First-principles data

crystal & symmetry & functional & result \\
\hline
AgZn$_2$Al & Pmm2 & r²SCAN & E$_{form}$ 0.0 eV per atom \\
HfPd$_6$Pt$_5$ & Immm & r²SCAN & total DOS at the Fermi energy calculated with SOC 1.08 per eV per atom \\